We ran DFT-LDA on Tl2Se (P-3m1) (on the lattice of In2Se) (remark: doubtful) and found that its mean magnitude of the group velocity on the Fermi surface is 8.167 10⁵ m/s.
When In1 Ir3 (Pm-3m) is calculated with r²SCAN+SOC (remark: doubtful), the mean magnitude of the group velocity on the Fermi surface is 2.941 10⁵ m/s.